According to transition-state theory on RPBE//r2SCAN+rVV10, the ligand transfer F* + BCl3 → Cl* + BFCl2, which hands Cl to the added Hf atom (originally bonded to 6 F) on HfF4(100) surface with one added formula unit of HfF4 (periodic surface cell, 1.52 nm² in area) (remark: r2SCAN+rVV10 missed its lab check on barriers; a higher saddle may lie on the way) has a log10 of the rate of crossing the barrier in s⁻¹ (from the gas at 1 Torr, per free site, 150 °C) of -5.3, a log10 of the rate of crossing the barrier in s⁻¹ (from the gas at 1 Torr, per free site, 250 °C) of -4.1 and a log10 of the rate of crossing the barrier in s⁻¹ (from the gas at 1 Torr, per free site, 350 °C) of -3.3. According to r2SCAN+rVV10 on rescaled rev-vdW-DF2 geometries, substitutional F on one Si site 5.3 Å below the Si-terminated ZrSi2(021) surface (axes c < a < b) (remark: the same calculation in rev-vdW-DF2 missed its lab check on pure metals) has a substitution energy (F taken from gaseous HF minus ½ H2, Si returned to solid Si) of 1.59 eV. According to scalar-relativistic r2SCAN, the isolated neutral Pd–Au diatomic system (lowest electronic state found, unrestricted calculation) has an expectation value of S² (0.9 Å apart) of 0.77, an expectation value of S² (1 Å apart) of 0.76, an expectation value of S² (1.1 Å apart) of 8.76, an expectation value of S² (1.2 Å apart) of 8.76, an expectation value of S² (1.3 Å apart) of 1.44 and an expectation value of S² (1.4 Å apart) of 0.84. According to r2SCAN+rVV10, the perovskite compound BaZrO3 (space group I4/mcm, zero stress) (remark: not checked against measurements) has a mean bond length of Ba of 2.960 Å, an effective coordination number of Ba of 11.9, a mean bond length of Zr of 2.098 Å and an effective coordination number of Zr of 6. According to scalar-relativistic Hartree-Fock, the isolated neutral Mg–Xe diatomic system (lowest electronic state found, relative to the separated-atom limit) (remark: not checked against measurements) has an interaction energy (1.8 Å apart) of 10.32 eV, an interaction energy (2 Å apart) of 5.883 eV, an interaction energy (2.2 Å apart) of 3.528 eV, an interaction energy (2.4 Å apart) of 2.235 eV, an interaction energy (2.6 Å apart) of 1.481 eV and an interaction energy (2.8 Å apart) of 1.009 eV. According to scalar-relativistic ωB97M-V, an isolated pair of neutral C and Co atoms (lowest electronic state found, head-on collision, by centre-of-mass energy) (remark: not checked against measurements) has a distance of closest approach (at 1 eV) of 1.195 Å, a distance of closest approach (at 3 eV) of 1.141 Å, a distance of closest approach (at 10 eV) of 1.025 Å, a distance of closest approach (at 30 eV) of 0.872 Å, a distance of closest approach (at 100 eV) of 0.687 Å and a distance of closest approach (at 300 eV) of 0.521 Å. At the RPBE on r2SCAN+rVV10 geometries level, a shorted capacitor of tetragonal (P4mm) PbTiO3 (001) between Pt(001) electrodes (13 cation planes thick, ending in TiO2, fcc Pt strained to fit the film, abrupt single-domain model) (remark: the same calculation in HSE06 missed its lab check; a band edge is near the Fermi level in r2SCAN+rVV10, so carriers may spill into the film) shows an electron barrier (interface that the polarization points away from) of 0.66 eV, an electron barrier (interface that the polarization points toward) of 0.14 eV, a hole barrier (interface that the polarization points away from) of 1.10 eV and a hole barrier (interface that the polarization points toward) of 1.62 eV. At the scalar-relativistic r2SCAN level, an isolated pair of neutral Ca and Sn atoms (lowest electronic state found) shows an energy of the next electron configuration found above the lowest (2 Å apart) of 0.06 eV, an energy of the next electron configuration found above the lowest (2.2 Å apart) of 0.18 eV, an energy of the next electron configuration found above the lowest (2.4 Å apart) of 0.31 eV and an energy of the next electron configuration found above the lowest (2.6 Å apart) of 0.44 eV. According to optB88-vdW//rev-vdW-DF2, the dissociation of adsorbed SiF into adsorbed F and adsorbed Si on the Si-terminated TaSi2(10-12) surface (remark: the same calculation in rev-vdW-DF2 missed its lab check; the surface itself rearranges; the barrier may be too low, as DFT didn't follow the whole path; a much lower path may exist) has an activation barrier from the adsorbed reactant of 1.12 eV. According to DFT (r2SCAN), an O atom (bonded to 1 In and 2 Ga; 3.64 Å from the defect) at interstitial H (charge +1; as a hydroxyl; nearest metals Ga at 2.5 Å, Ga at 2.5 Å, Zn at 2.6 Å, In at 2.9 Å and In at 3.2 Å) in underdense amorphous InGaZnO4 of density 4.75 g/cm³ (remark: such values missed their lab check; a learned potential made the glass; the structure isn't a minimum in HSE06) has a quadrupole coupling C_Q of ¹⁷O of 4.86 MHz and a field-gradient asymmetry η of 0.52. According to rev-vdW-DF2, the band of the Ge-H stretch of GeH bonded to three Si (one mode per cell) at the reacting site before the step Si-H* + MoO2Cl2 → Si-MoO2Cl* + HCl on (2×1)-reconstructed Si0.5Ge0.5(100) surface with each dimer atom capped by a single H (computational cell 1.2 nm² in area) (remark: one random arrangement of the alloy) has a harmonic wavenumber of 1980 cm-1. At the DFT (r2SCAN) level, an In atom (neighbours O at 2.07, 2.09, 2.12, 2.18 and 2.22 Å; nearest metal Zn at 3.30 Å; 2.28 Å from the defect) at an O vacancy (charge +2; the missing O was bonded to 3 In and 1 Zn; nearest metals Zn at 2.1 Å, In at 2.2 Å, In at 2.3 Å, In at 2.3 Å and Ga at 3.4 Å) in In-Ga-Zn oxide (amorphous, 10:1:1 metal atomic ratio) (remark: such values missed their lab check, which had only other elements; a learned potential made the glass) shows a quadrupole coupling C_Q of ¹¹⁵In of 253 MHz and a field-gradient asymmetry η of 0.51. According to ωB97M-V//ωB97X-D3(BJ), gaseous Mo(C2H4)(CO)5 (name: pentacarbonyl(ethylene)molybdenum) (remark: not checked against measurements) has a vertical ionization energy of 7.79 eV, an adiabatic electron affinity (the anion is in loosely held pieces) of 0.62 eV and an anion vertical detachment energy (the anion is in loosely held pieces) of 1.98 eV. At the rev-vdW-DF2 level, the reaction TiI4* + AlH3* → AlH3I* + TiI3* on Al-terminated Al3Ti(110) (remark: this method missed its lab check; no saddle was found on the path) shows an energy of the proposed path's top above the separately adsorbed reactants of 0.53 eV. According to PBE0-D3(BJ)//ωB97X-D3(BJ), dissociative electron attachment to gas-phase SeOBr2 yielding SeOBr⁻ + Br (remark: not checked against measurements; a ground state's spin is unsure) has a thermochemical threshold energy at 0 K of -0.44 eV. At the r2SCAN on r2SCAN+rVV10 geometries level, the reaction Si-CH3 + HCl → Si-Cl + CH4 of one molecule with one Si-CH3 bond in amorphous SiCN:H dielectric whose H atomic fraction is 39% (represented by Si36N22C28H54) (at one 1.87 Å bond picked for a low transition state and for a low product, with the attacked Si bonded to 2 N and 2 C, and the leaving C to 3 H and 1 Si at angles of 110°, 111° and 113° to the bond) (remark: not checked against measurements; the glass is a bond-switching model) shows an energy of the molecule beside the bond before it reacts (relative to the free gas and the empty glass) of 0.36 eV.